Simulation summary

DFT-r2SCAN run on a-InGaZnO4, O atom (bonded to 1 In, 2 Ga and 1 Zn; 2.72 Å from the defect) at an O vacancy holding one H (charge +1; as H on metal; the missing O was bonded to 2 Ga and 1 Zn; nearest metals Zn at 2.2 Å, Ga at 2.2 Å, Ga at 2.4 Å, Zn at 2.8 Å and Ga at 3.2 Å) (remark: such values missed their lab check; a learned potential made the glass) finished: quadrupole coupling C_Q of ¹⁷O = 3.15 MHz, field-gradient asymmetry η = 0.32